Computed values

With GGA-PBEsol, we obtain for neutral V_Si in TbAu₂Si₂ [I4/mmm, No. 139] (relative to the pure elements, supercell of 25 atoms) an E$_{form}$ of 1.25 eV. Calculations on a neutral Ag-on-La antisite (site 2 of 2) in La5AgS8 [I-4] (28-atom cell, from the pure elements) with r²SCAN yield an E$_{form}$ of 7.09 eV. Calculations on a neutral W vacancy (site 2 of 2) in Mn3WO6 [R-3] (40-atom cell, from the pure elements) with r²SCAN (remark: not the ground state; doubtful) yield an E$_{form}$ of 4.93 eV. Calculations on neutral $\mathrm{V_{Ga}}$ (site 2 of 2) in sodium silver gallium sulfide (NaAgGa$_2$S$_4$) [No. 82] (32-atom cell, chemical potentials of the pure elements) with GGA-PBEsol (remark: doubtful) yield an E$_{form}$ of 4.87 eV.